GeC3Si6 (Cm) was studied in DFT-PBE, where its DOS within ~0.4 eV of EF equals 0.100 states/eV per atom.
Nb substituting for Ta (site 1 of 2) in Ta3Mo2C5 (C2/m) (1 in 9) was studied in DFT-PBEsol (remark: doubtful: the cells may differ in a second way, such as a distortion that only some of them made, so their differences needn't come from the stated change), where its DOS within ~0.4 eV of EF equals 0.379 states/eV per atom.
RuCoAl2 (R-3m) was studied in DFT-PBEsol, where its DOS within ~0.4 eV of EF equals 0.671 states/eV per atom.
Within WC, Mn substituting for Cu (next to 2 Ag, 6 Cu and 4 Pt) in PtAgCu2 (Pmm2) (12.5% Mn) is found to have a DOS within ~0.4 eV of EF of 0.362 states/eV per atom, a spin polarization near the Fermi level of 5.69 %, a total magnetization of the cell of 4.359 Bohr magnetons and a largest atomic spin magnetic moment of 3.777 Bohr magnetons.
face-centered cubic aluminum was studied in DFT (LDA), where its DOS within ~0.4 eV of EF equals 0.410 states/eV per atom.
Mn substituting for Fe (next to 4 Co and 4 Ni) in Fe5Co4Ni (Cmmm) (20% Mn) was studied in DFT (LDA), where its DOS within ~0.4 eV of EF equals 0.948 states/eV per atom, its spin polarization near the Fermi level equals -47.46 %, its total magnetization of the cell equals 21.36 Bohr magnetons and its largest atomic spin magnetic moment equals 2.974 Bohr magnetons.
rock-salt zirconium mononitride was studied in AM05, where its DOS within ~0.4 eV of EF equals 0.321 states/eV per atom.
Within DFT-PBE, B substituting for C in Si2GeC (P63mc) (on 1 of 8 sublattice sites) is found to have a DOS within ~0.4 eV of EF of 0.154 states/eV per atom.